DFT results

H interstitial defect near the SiO₂–GaN(11̄00) interface, d = 0.1 Å from interface 1 into a-SiO₂, bonding: 1 N (q = +1), 1 N (q = -1) / r2SCAN meta-GGA (remark: one site in one model; the H stays a proton, with its electrons on the stack's own atoms; its depth differs with its charge; the same calculation in HSE06 missed its lab check) / thermodynamic charge transition level ε(+1/0) referenced to the GaN valence band maximum: 2.28 eV
aqueous cleavage of the Ge-Ge bond of GeH-Ge at a corner of a ten-atom cage cut from germanium and capped with H, as on a (111) face (a cluster model of germanium) by F⁻, 1 M etchant, +3 explicit H2O, direct reaction, no adduct formed / LC-ωPBE-D3(BJ)/SMD//B3LYP-D4 (remark: this method missed its lab check) / free energy of the pre-reaction complex with respect to the isolated reactants at 25 °C: 29.2 kJ mol⁻¹ / relative Gibbs energy ΔG of the intermediate (bond cleaved, incoming group bound to the central atom, 25 °C, separated reactants as zero): 164.3 kJ mol⁻¹ / free energy of the second transition state (Ge–O bond formation and hydrogen transfer) with respect to the isolated reactants at 25 °C: 177.6 kJ mol⁻¹ / ΔGPC relative to isolated reactants (T = 25 °C): 94.5 kJ mol⁻¹
cadmium telluride, nearest-neighbor Na_{Cd}–In_{Cd} pair, charge 0, atom: Na with 4 Te at 2.94 to 2.98 Å, part of the defect / r²SCAN ΔSCF (remark: such values missed their lab check, which had only other elements) / Na 1s core-level binding energy shift relative to substitutional Na on the Cd site in charge state -1: 0.31 eV / initial-state contribution to the Na 1s core-level shift relative to substitutional Na on the Cd site in charge state -1: 0.31 eV / core-hole screening contribution to the Na 1s binding-energy shift with respect to substitutional Na_Cd with charge -1: 0.00 eV
monoclinic hafnia, nearest-neighbor Cuᵢ–Ba_{Hf} pair, charge 0, spin 1/2, about C1 symmetry, nucleus: Hf with 7 O at 2.05 to 2.30 Å, 3.8 Å from the atom with the most spin / PBEsol on HSE06 geometries (remark: hardly checked against measurements for such a metal; the isotropic part lacks core polarization) / isotropic component of the ¹⁷⁷Hf hyperfine tensor: 4.92 MHz / dipolar ¹⁷⁷Hf hyperfine coupling constant T (A∥ = a_iso + 2T): 1.27 MHz
W(C₂H₅)Cl₅* + H* → WCl₅* + C₂H₆* step on the (110) surface of W / rev-vdW-DF2 (remark: this method puts whole depositions too far uphill) / reaction energy for separately adsorbed reactants and products: -2.85 eV
H-covered Ge(110) with one adatom bound to each topmost Ge, etch step (*Ge)(*GeH)2Ge• + SF4(g) → (*Ge)(*GeH)2GeF + SF3(g) (the dangling bond taking F from SF4), supercell cross-section 1.36 nm² / HSE06-D3(BJ)//r²SCAN+rVV10 with a ωB97M-V cluster correction (remark: not checked against measurements; a structure isn't fully relaxed; its electronic state is in doubt) / E_des of the gaseous product: 0.29 eV
all-amorphous HfO₂-on-In₃GaZn₂O₈ stack, In atom (bonded to 5 O at 2.02 to 2.20 Å; 2.9 Å from the defect's centre; 1.1 Å into the amorphous In3GaZn2O8 from the interface) at interstitial O (charge 0; 1.0 Å into the amorphous HfO2 from the interface) in a stack / HSE06 ΔSCF (remark: atoms' shifts narrowly missed their lab check; one small model of the interface) / In 3d chemical shift from the average binding energy in the bulk-like region of the amorphous In₃GaZn₂O₈ in the absence of the defect: -0.02 eV
(2×1)-reconstructed Si(100) carrying one Cl on every dimer atom, etch step (*O)2(*SiCl)SiCl + Cl(g) → (*O)(*SiCl)SiCl2 + *O• (Cl• breaking the Si-O back bond, from the Si side; O inserted in two of its back bonds), 1.18 nm^2 surface supercell / r²SCAN+rVV10 (remark: its electronic state is in doubt; other bonds change too; the saddle covers only a later part of the step; without the halogen atom's spin-orbit coupling) / zero-point vibrational energy correction to the TS energy, with separated reactants as the zero of energy: -0.01 eV